Simulation summary

r²SCAN gives KZn₂BS₃Cl₂ [R32] a hole conductivity effective mass (directional harmonic mean) of 1.038 m_0.

GGA-PBEsol gives Rb₂Mg₃SiAs₄ [C222] a hole conductivity effective mass (directional harmonic mean) of 0.774 m_0, a G_H of 15.73 GPa, a VRH Young's modulus of 38.93 GPa, a Poisson's ratio (Voigt–Reuss–Hill average) of 0.237, a speed of sound (longitudinal, polycrystalline) of 3.564 km s⁻¹ and a transverse acoustic velocity v_T in polycrystalline form of 2.092 km s⁻¹.

r²SCAN predicts that ZnGa₂SSe₃ [P1] has a hole conductivity effective mass (directional harmonic mean) of 0.388 m_0.

AM05 gives LaAlF₆ [R-3] (remark: doubtful) a hole conductivity effective mass (directional harmonic mean) of 6.155 m_0.

SOGGA predicts that NaAgPbCdCl₆ [R3] (remark: doubtful) has a hole conductivity effective mass (directional harmonic mean) of 4.702 m_0.

r2SCAN+D4 predicts that Ba₂Lu₂O₅ [P4/mmm] has a hole conductivity effective mass (directional harmonic mean) of 1.610 m_0.

SCAN+rVV10 predicts that TlPS₂TeSe [P1] has a hole conductivity effective mass (directional harmonic mean) of 0.547 m_0.

GGA-PBEsol gives Ca₂AgInTe₄ [I-42m] a hole conductivity effective mass (directional harmonic mean) of 1.400 m_0, a C11 of 35.00 GPa, a C12 of 31.92 GPa, a C13 of 30.81 GPa and a C33 of 45.51 GPa.

r²SCAN gives Ga₂B₂N₃As [Cm] a hole conductivity effective mass (directional harmonic mean) of 0.362 m_0.

vdW-DF-cx gives Ba₂Nb₂O₇ [C2/m] a hole conductivity effective mass (directional harmonic mean) of 2.563 m_0.

HSE gives SrTa₂S₄O₂ [C2] a hole conductivity effective mass (directional harmonic mean) of 1.022 m_0.

r2SCAN+D4 predicts that Ca2Al3InO8 [Pm] (remark: doubtful) has a hole conductivity effective mass (directional harmonic mean) of 1.450 m_0.